La2YRh3C6 [C2] by GGA-PBEsol (remark: doubtful: it relaxed to a cell whose proportions differ from the given one's by over 8%) → heat of formation -0.34 eV/atom
Sc2BiSbSe4Te2 [Cm] by LDA (remark: doubtful: it includes the strain energy of another functional's geometry) → heat of formation -0.91 eV/atom